First-principles data

monoclinic MgBe₂H₆ in C2/m was studied in r²SCANh, where its volume equals 9.8 Å³/atom.

Within r²SCAN+rVV10, trigonal LuMg₂AlTe₅ in P3̄m1 is found to have a net magnetic moment of 0.00 μB/atom.

Within r²SCAN+rVV10, triclinic Tl₃Ti₃I₁₄ in P1̄ is found to have a density of 5.58 g/cm³, an energy above competing phases of 57 meV/atom and a cohesive energy of 2.89 eV/atom.

tetragonal La₂Ge₂Bi in P4/mbm was studied in r2SCAN meta-GGA, where its volume equals 27.5 Å³/atom.

monoclinic Na₂AgI₄ in C2/m was studied in r2SCAN meta-GGA, where its net magnetic moment equals 0.00 μB/atom.

brownmillerite Ca₂MnFeO₅ (transition: Néel) was studied in r²SCAN+U fit to orders, where its mean-field Néel temperature by the fit to orders equals 592 K, its Curie-Weiss temperature by the fit to orders equals -549 K, its magnon bandwidth by the fit to orders equals 76 meV and its magnon speed by the fit to orders equals 24.0 km/s.

BaFe2HgAs2 in P4mm was studied in r2SCAN meta-GGA, where its largest atomic moment equals 2.91 μB, its magnetisation equals 0.00 T, its size of the spin polarisation at Fermi level equals 0.0 % and its lead of parallel spins over the best other order equals -258 meV per magnetic atom.

tetragonal VReRuP in I4̄ was studied in r2SCAN meta-GGA (remark: the magnetic order is undecided), where its net magnetic moment equals 0.00 μB/atom.

Within r2SCAN meta-GGA, monoclinic TlICl₄ in C2/c is found to have a formation energy of -0.63 eV/atom.

Within DFT (PBE), orthorhombic ThVN₃ in Pnma is found to have a formation energy of -1.21 eV/atom.

Within r²SCAN+rVV10, monoclinic AgCoF₅ in C2/c is found to have a density of 4.70 g/cm³, an energy above competing phases of 8 meV/atom and a cohesive energy of 3.61 eV/atom.

orthorhombic NaYHf₂O₆ in Imm2 was studied in r2SCAN meta-GGA, where its density equals 7.35 g/cm³, its energy above competing phases equals 53 meV/atom and its cohesive energy equals 7.00 eV/atom.

Within DFT (PBE), orthorhombic GdBS₃ in Pna2₁ is found to have a density of 4.44 g/cm³, an energy above competing phases of 28 meV/atom and a cohesive energy of 5.06 eV/atom.

CaCu3Ge4O12 in Im-3 was studied in r2SCAN meta-GGA, where its net magnetic moment equals 0.15 μB/atom.

Within HSE06 hybrid DFT, rhombohedral Ba₆Cr₅SiO₁₆ in R3 is found to have a calculated band gap of 2.89 eV.

Within r2SCAN meta-GGA, trigonal Eu₂C₆SF in P3m1 is found to have a largest atomic moment of 6.75 μB, a magnetisation of 1.18 T, a size of the spin polarisation at Fermi level of 44 % and a lead of parallel spins over the best other order of 3 meV per magnetic atom.